Computed values

bcc Ta / PBEsol+SOC / N(E) within ~0.2 eV of E$_{F}$ 1.409 states/eV per atom / average Fermi velocity 5.740 10⁵ m/s
Y$_{3}$Sc$_{2}$InN$_{6}$ (Pm), +3.6% shear, axes [100] and [010] / PET-MAD-S 1.6+D3(BJ) (machine-learned potential) / strain-induced change in total energy 6.467 meV per atom / shear component of the stress tensor 4.440 GPa
IrCo$_{3}$ (Pm$\bar{3}$m), constrained to the TaCo$_{3}$ lattice / r2SCAN (remark: doubtful) / average Fermi velocity 3.946 10⁵ m/s
Mg$_{3}$Hg$_{3}$Se$_{5}$S (Cm), biaxial ε$_{∥}$ = +1.5%, (001) plane / PBE / strain-induced change in total energy 3.178 meV per atom / average in-plane stress (tensile positive) 1.214 GPa
fluoroperovskite CsCaF$_{3}$, +3.38% shear, axes [110] and [001] / r2SCAN / theoretical E$_{g}$ 8.04 eV
TiAl (P$\bar{6}$m2), under biaxial strain of +1.6% in the (11$\bar{2}$0) plane, other dimensions fixed / LDA / N(E) within ~0.2 eV of E$_{F}$ 1.304 states/eV per atom / average Fermi velocity 2.844 10⁵ m/s
Sc$_{3}$NTe$_{3}$ (P$\bar{6}$2m) / PBE / lowest ω$_{opt}$(Γ) (< 0 if imaginary) 37.51 cm-1
SnGe$_{2}$Se$_{2}$Te (P3m1) / r2SCAN / hole effective mass m$_{h}$* harmonically averaged over directions 0.112 m0
ScTi$_{6}$Nb (P$\bar{6}$m2) / MACE-MPA-0 (machine-learned potential) / bulk elastic modulus 128 GPa
Ga3Al3As5Sb (P3m1) / HSE06 / theoretical E$_{g}$ 0.68 eV
In$_{6}$WO$_{12}$ (R$\bar{3}$), uniaxial strain ε = +1% along [11$\bar{2}$0] / CHGNet 0.3.0 (machine-learned potential) / strain-induced change in total energy 0.377 meV per atom / applied uniaxial stress (σ > 0 for tension) 0.952 GPa
HfTe$_{2}$ (Fd$\bar{3}$m) / PBEsol / formation energy from the elements -0.78 eV atom⁻¹
Y2GeO5 (C2/c), -2.4% biaxial strain in the (100) plane / PBEsol / largest Y–ligand distance in the first coordination shell 2.486 Å / ε$_{zz}$ (z normal to the (100) plane) 1.392 %
KGaF4 (I-4m2) / PET-MAD-S 1.6+D3(BJ) (machine-learned potential) / formation energy from the elements -2.94 eV atom⁻¹
Li$_{2}$NiVF$_{7}$ (Imma) / PBE+U / lattice parameter along the a axis 7.355 Å / cell parameter along the b axis 10.36 Å / unit cell dimension c 6.971 Å
Au7Cu (C2/m) / EAM (force field) / modulus of rigidity (Hill average) 12.23 GPa / E$_{VRH}$ 35.87 GPa
WMoS$_{2}$Te$_{2}$ (Cm), biaxial ε$_{∥}$ = +1.5%, (100) plane / rev-vdW-DF2 / hole effective mass m$_{h}$* harmonically averaged over directions 1.175 m0 / strain-induced change in total energy 5.110 meV per atom / average in-plane stress (tensile positive) 2.552 GPa
Rb$_{3}$V$_{2}$O$_{2}$F$_{7}$ (C2/c) / PBE+U / maximum atom-resolved spin moment 1.060 μB
Li$_{2}$CuBi (Fm$\bar{3}$m), pressurized to 16 GPa / PBEsol (remark: without LO-TO splitting) / highest phonon wavenumber at q = 0 (without LO–TO splitting) 440 cm-1
HfTiTa$_{2}$Nb$_{2}$C$_{6}$ (P3m1), uniaxial strain ε = -1.2% along [0001] / PBEsol / N(E) within ~0.4 eV of E$_{F}$ 0.304 states/eV per atom / strain-induced change in total energy 2.255 meV per atom / applied uniaxial stress (σ > 0 for tension) -5.475 GPa
GaAl$_{5}$As$_{6}$ (Pmm2), [010] axis strained by +2%, remaining dimensions unchanged / PBE0@PBE / theoretical lowest direct band-gap energy E$_{dir}$ 2.633 eV
SnIn (C2/m) / revPBE / average volume per atom 29.2 Å³/atom
Hf2Zr3Ti3Si8 (Pmm2), at 9 GPa / r2SCAN (remark: doubtful: the cell's symmetry or starting geometry may have kept it from a lower structure) / lattice parameter along the a axis 3.738 Å / cell parameter along the b axis 7.601 Å / unit cell dimension c 8.719 Å / mass density 6.696 g/cm3 / mean distance to the closest neighbouring atom 2.641 Å / min. Hf–1NN distance 2.680 Å
ScInN$_{2}$ (R$\bar{3}$m) / vdW-DF-cx (remark: without LO-TO splitting) / highest phonon wavenumber at q = 0 (without LO–TO splitting) 573 cm-1